We ran r2SCAN+SOC on CuRu4Zr5 [P4/mmm] and found that its density of states within about 0.2 eV of the Fermi energy is 0.432 states/eV per atom.
When a film with its surfaces parallel to the (100) planes of CuNb2O6 (about 11 Å thick (on the ordered crystal's own axes), with S for the outermost O) is calculated with HSE06 (remark: doubtful), the IP is 6.99 eV.
When the (10-10) surface plane of BaGdO3 [R-3c] (7.1 Å film) is calculated with PBEsol, the magnetic moment is 1.20 μ_B/atom.
We ran r2SCAN on the (100) surface of MgLaSn [I4/mmm] (4.5 Å film) and found that its average nearest-neighbour interatomic distance is 3.026 Å, its distance between the top and bottom atomic planes of the slab is 2.664 Å and its smallest interatomic separation is 2.931 Å.
We ran HSE06 on a neutral missing I atom (VI) in ordered MnClBr0.5I0.5 [Cm] (24-atom cell) (remark: doubtful: the cell, or its vacuum, may be too small for this result) and found that its calculated widest gap in the density of states around EF is 1.964 eV and its calculated gap between the highest occupied and lowest unoccupied levels is 1.293 eV.
When In on the Al site (InAl) in AlBaCaCu [R3m] (1 in 7) is calculated with r2SCAN, the substitutional energy is -0.32 eV.
We ran r2SCAN on the (0001) surface of Ca2Pd6Sn [P-3m1] (11.9 Å film) and found that its calculated bandgap is 0.00 eV.
When the (10-10) surface plane of Al4MgSr [P6/mmm] (16.1 Å film) is calculated with HSEsol, the WF is 4.05 eV.